DFT results

the lanthanum titanium oxide LaTiO₃ (space group P3m1, No. 156) was studied in r²SCAN, where its ΔHf equals -3.2 eV per atom. intermetallic FePt₃Pd₃ (space group Cm, No. 8) (on the lattice of FeCo3Pd3) was studied in r²SCAN, where its calculated bandgap energy equals 0.0 eV. Sn5STe4 (space group Imm2) was studied in r²SCAN, where its volume equals 32 Å³/atom. Within r²SCAN, intermetallic CuTi₄Al₅ (space group P4/mmm, No. 123) (+2.25% shear strain between [001] and [110]) is found to have an average nearest-neighbor distance ⟨dNN⟩ of 2.717 angstrom, a shortest bond length from Al to its first coordination sphere of 2.535 angstrom and a largest Al–ligand distance in the first coordination shell of 2.883 angstrom.